* Br1 Cl3 Cs2 I2 Ti1 in No. 8: PET-MAD-S 1.6+D3(BJ) (machine-learned potential) cell volume per atom 35 Å3/atom
* ordered WSe$_{1.5}$S$_{0.5}$ in No. 8, sheet, 2 layers: PBE+D3(BJ) cleaving energy 0.6 J m⁻²
* HfO$_{2}$ (hafnium oxide), (100) film, about 10 Å thick: HSE06@PBE ionization potential 8.4 eV
* Rb$_{2}$SnF$_{6}$ (rubidium hexafluorostannate) in No. 164, (10$\bar{1}$0) facet, 10.7 Å film: DFT (r2SCAN) E$_{vac}$ − E$_{CBM}$ 1.7 eV
* Mg1 O3 Zn2 in No. 36, neutral zinc-on-magnesium antisite, 24-atom cell, from the pure elements: r2SCAN+D4 (remark: doubtful: it includes the strain energy of another functional's geometry) E$_{form}$ 2.6 eV
* cubic PbTiO3 in Pm-3m: DFT (PBEsol) computed band-gap energy 1.6 eV
* α-molybdenum digermanide, (001) facet, 4.3 Å film: DFT (PBEsol) E$_{vac}$ − E$_{F}$ 4.1 eV
* NaCl (sodium chloride), (110) facet, 7.9 Å film: LAK E$_{vac}$ − E$_{CBM}$ 1.6 eV [experimental value: NaCl (rock salt, Fm-3m): electron affinity 0.5 eV (single crystal, from lowering of Na work function at Na colloids in NaCl, photoconductivity versus photoemission threshold)]
* AgCu2Cl3 in I-4m2, (100) surface, 7.5 Å film: hybrid DFT (HSE06) E$_{vac}$ − E$_{CBM}$ 4.1 eV
* TaTi3Si4 in Pmmm: DFT (PBE) electronic density of states near the Fermi level (within about 0.4 eV) 0.606 states/eV per atom
* Mo2 P4 Ta1 W1 in No. 25, under -0.8% of biaxial strain in the (001) plane (on the ordered crystal's own axes): DFT (PBE) electronic density of states near the Fermi level (within about 0.4 eV) 0.381 states/eV per atom
* Pb1 Sn1 Te2 in No. 123, (110) facet, 9.6 Å film: DFT (LDA) E$_{vac}$ − E$_{CBM}$ 4.1 eV